Simulation summary

formula; symmetry; case; method; ΔHf [eV atom⁻¹]
nickel germanide (NiGe4); P-3m1; -; DFT-r2SCAN; -0.05
cobalt manganese sulfide (Co2Mn5S8); Cm; -; DFT-r2SCAN; -0.81
In2TeS5; P-1; -; r²SCAN+rVV10; -0.45
manganese scandium hafnium selenide (MnSc2HfSe6); I4_1/amd; -; r²SCAN+rVV10; -1.60
tungsten nickel phosphide (WNi3P4); P-6m2; -; r²SCAN+rVV10; -0.29
cadmium antimonide (CdSb2); I4_1/amd; -; r²SCAN+rVV10; 0.04
wurtzite BeTe; P63mc; no spin; r²SCAN+rVV10; -0.46
RhSbTe2S; Pnma; -; vdW-DF3-opt2; -0.28